Calculated properties

Formula; Space group; System; Method; Remark; Result
wurtzite gallium nitride; P63mc; point defect F_{i}, in its lowest form at each charge; HSE06 hybrid DFT; not checked against measurements; "lowest diagonal component of the elastic dipole tensor in its principal axes, for charge state +1 and a Fermi level at the valence band edge (positive if it swells the crystal) 9.1 eV; intermediate principal value of the elastic dipole tensor (positive = expansive) for charge state +1, Fermi level at the VBM 11.1 eV; maximum eigenvalue of the elastic dipole tensor Pij for q = +1 and EF = E_VBM (positive = expansive) 22.9 eV"
4H-silicon carbide; P63mc; point defect Pt_{i}, in its lowest form at each charge; DD-r2SCAN; not checked against measurements; "lowest diagonal component of the elastic dipole tensor in its principal axes, for charge state +1 and a Fermi level at the valence band edge (positive if it swells the crystal) 21.9 eV; intermediate principal value of the elastic dipole tensor (positive = expansive) for charge state +1, Fermi level at the VBM 32.4 eV; maximum eigenvalue of the elastic dipole tensor Pij for q = +1 and EF = E_VBM (positive = expansive) 39.9 eV"
diamond cubic Si; Fd-3m; interstitial H next to interstitial H, in its lowest form at each charge; r2SCAN meta-GGA; -; "lowest eigenvalue of the elastic dipole tensor in charge state 0 (positive for lattice expansion) 2.7 eV; intermediate eigenvalue of the elastic dipole tensor in charge state 0 (positive for lattice expansion) 3.2 eV; elastic dipole tensor, max. principal value (q = 0, > 0 for expansion) 3.2 eV"
θ-alumina; -; F_{O}–N_{O} center, in its lowest form at each charge; DD-r2SCAN; not checked against measurements; "lowest eigenvalue of the elastic dipole tensor in charge state 0 (positive for lattice expansion) 4.4 eV; intermediate eigenvalue of the elastic dipole tensor in charge state 0 (positive for lattice expansion) 5.7 eV; elastic dipole tensor, max. principal value (q = 0, > 0 for expansion) 6.8 eV"
β-silicon nitride; -; B_{Si}–Si_{N} center, in its lowest form at each charge; HSE06 hybrid DFT; not checked against measurements; "lowest diagonal component of the elastic dipole tensor in its principal axes, for charge state +2 and a Fermi level at the valence band edge (positive if it swells the crystal) -10.8 eV; intermediate principal value of the elastic dipole tensor (positive = expansive) for charge state +2, Fermi level at the VBM 6.9 eV; maximum eigenvalue of the elastic dipole tensor Pij for q = +2 and EF = E_VBM (positive = expansive) 24.5 eV"
HfO2; Pca21; Al on Hf's site next to a vacancy of O, in its lowest form at each charge; HSE06 hybrid DFT; not checked against measurements; "lowest diagonal component of the elastic dipole tensor in its principal axes, for charge state +1 and a Fermi level at the valence band edge (positive if it swells the crystal) -7.9 eV; intermediate principal value of the elastic dipole tensor (positive = expansive) for charge state +1, Fermi level at the VBM -0.1 eV; maximum eigenvalue of the elastic dipole tensor Pij for q = +1 and EF = E_VBM (positive = expansive) 6.3 eV"
wurtzite AlN; P63mc; B on Al's site next to a vacancy of Al, in its lowest form at each charge; r2SCAN meta-GGA; not checked against measurements; "lowest diagonal component of the elastic dipole tensor in its principal axes, for charge state -3 and a Fermi level at the valence band edge (positive if it swells the crystal) -27.4 eV; intermediate principal value of the elastic dipole tensor (positive = expansive) for charge state -3, Fermi level at the VBM 6.4 eV; maximum eigenvalue of the elastic dipole tensor Pij for q = -3 and EF = E_VBM (positive = expansive) 12.7 eV"
β-Ga2O3; C2/m; interstitial Cu, in the lowest form on its migration path; r2SCAN meta-GGA; not checked against measurements; "lowest diagonal component of the elastic dipole tensor in its principal axes, for charge state +1 and a Fermi level at the valence band edge (positive if it swells the crystal) 9.3 eV; intermediate principal value of the elastic dipole tensor (positive = expansive) for charge state +1, Fermi level at the VBM 11.6 eV; maximum eigenvalue of the elastic dipole tensor Pij for q = +1 and EF = E_VBM (positive = expansive) 16.2 eV"